With r2SCAN, we obtain for an O atom (bonded to 3 In; to 3 In and 1 Ga without the defect; 3.46 Å from the defect) at interstitial H (charge +1; as a hydroxyl; nearest metals In at 2.5 Å, In at 2.6 Å, In at 2.7 Å, In at 2.7 Å and Ga at 3.2 Å) in amorphous oxide of In and Ga in the atomic ratio 2:1 (remark: such values missed their lab check; a learned potential made the glass) a quadrupole coupling C_Q of ¹⁷O of 3.52 MHz and a field-gradient asymmetry η of 0.47.